{"compound": "trigonal Na3LaAs2", "space_group": "P-3m1", "system": "(0001) slab", "method": "DFT-r2SCAN", "remark": "may be polar", "E_surf [J/m²]": 0.6}
{"compound": "rhombohedral ordered ZnTe0.5Se0.5", "space_group": "R3m", "system": "H interstitial defect", "method": "the study of a defect (r²SCAN+rVV10, against HSE06's band edges)", "energy of formation of the defect with the Fermi energy at the gap centre, in the growth limit that favours it [eV]": 2.20}
{"compound": "monoclinic BiRh2Te3", "space_group": "Pc", "system": "(100) slab", "method": "RPBE", "DFT-RPBE adsorption energy E_ads of C [eV]": 4.33, "CH3 adsorption energy (RPBE) [eV]": 1.03, "RPBE adsorption energy of C relative to that of CH3 [eV]": 3.30}
{"compound": "Nb3VO10", "space_group": "P21/c", "method": "DFT-r2SCAN", "bulk modulus B_0 [GPa]": 120}
{"compound": "luzonite-type In0.75Ga0.25As", "space_group": "P-43m", "method": "the study of doping limits (r²SCAN+rVV10, against HSE06's band edges)", "p-type Fermi-level pinning energy above the valence-band maximum [eV]": -0.60, "CBM energy minus n-type Fermi-level pinning energy [eV]": -0.99}
{"compound": "A15 Ta3Au", "space_group": "Pm-3n", "method": "DFT-r2SCAN", "ΔH_f [eV atom⁻¹]": -0.1}
{"compound": "Ge2Si13", "space_group": "P21/m", "method": "the study of doping limits (r²SCAN, against HSE06's band edges)", "p-type Fermi-level pinning energy above the valence-band maximum [eV]": -0.78, "CBM energy minus n-type Fermi-level pinning energy [eV]": -0.89}
{"compound": "orthorhombic SrSc2O4 (strontium scandate)", "space_group": "Pnma", "method": "DFT-HSE06", "theoretical E_g [eV]": 5.2}
{"compound": "trigonal Cu4ScSe4", "space_group": "P-3m1", "system": "(10-10) slab", "method": "DFT-r2SCAN", "E_surf [J/m²]": 0.2}
{"compound": "monoclinic LaTa3O9", "space_group": "P2_1/m", "method": "DFT-r2SCAN", "shear modulus [GPa]": 89, "tensile modulus [GPa]": 219}
{"compound": "monoclinic AgGePH3I3", "space_group": "Cc", "system": "carriers: holes", "method": "HSE06 with spin-orbit coupling where it matters, at 300 K", "HSE06 hole DOS mass [m0]": 0.60}
{"compound": "trigonal Li2Sc2Hf2N5", "space_group": "P-3m1", "method": "DFT-r2SCAN", "surface energy weighted by Wulff facet area fractions [J/m²]": 0.79, "relative area of the most exposed facet family in the Wulff construction [%]": 60, "particle flatness (Wulff model)": 3.58, "elongation of the Wulff shape": 1, "sphericity (Wulff construction)": 0.66, "energy of formation for a particle 5 nanometres in size [eV atom⁻¹]": -1.687}